Computed values

δ-GaSe [P63mc], sheet, 1 layer; r2SCAN+D3(BJ); me* 0.17 mₑ
Cs₂SnBr₅Cl [I4mm, no. 107]; PBEsol; me* 0.37 mₑ
3R-WS₂ [R3m, no. 160], two-dimensional crystal, 2L; LDA; me* 0.63 mₑ
Bi₂Sb₂STeSe₄ [Pm, no. 6]; PBE+D3; me* 0.26 mₑ